Calculated properties

ZrAg3 [No. 139]
functional: DFT (r2SCAN)
magnetization M: 0.0 μB/atom

CuMg30BSe32 [P-43m]
functional: HSEsol
magnetization M: 0.0 μB/atom

Pb2TiO4 [No. 135]
functional: DFT (r2SCAN)
magnetization M: 0.0 μB/atom

MgAl2ZrN4 [P-3m1]
functional: DFT (r2SCAN)
magnetization M: 0.0 μB/atom

Bi(TeO3)Cl [No. 62]
functional: r²SCAN+D4
magnetization M: 0.0 μB/atom

Ca4GeTe2 [I-42d]
functional: r²SCAN+rVV10
magnetization M: 0.0 μB/atom

ThAgAsO [No. 166]
functional: DFT (r2SCAN)
magnetization M: 0.0 μB/atom

Li5Hf13N16 [No. 6]
functional: DFT (r2SCAN)
magnetization M: 0.0 μB/atom

CsDyRu4Ge2As2 [No. 123]
functional: DFT (r2SCAN)
remark: 4f moments left out
magnetization M: 0.0 μB/atom

Zr8AgAl2Bi4N4 [No. 6]
functional: DFT (r2SCAN)
magnetization M: 0.0 μB/atom

AgNiVO4 [No. 148]
functional: r²SCAN+rVV10
magnetization M: 0.0 μB/atom

Zr4ON3 [No. 65]
functional: DFT (r2SCAN)
magnetization M: 0.0 μB/atom

W9C4 [No. 155]
functional: DFT (r2SCAN)
magnetization M: 0.0 μB/atom

Ag2ZnSnS4 [I-42m]
functional: DFT (r2SCAN)
magnetization M: 0.0 μB/atom

cubic antiperovskite Ca3SbN
functional: DFT (r2SCAN)
magnetization M: 0.0 μB/atom

Ce7Y2Pt2Pa2O24 [Immm]
functional: r²SCAN+U
magnetization M: 0.0 μB/atom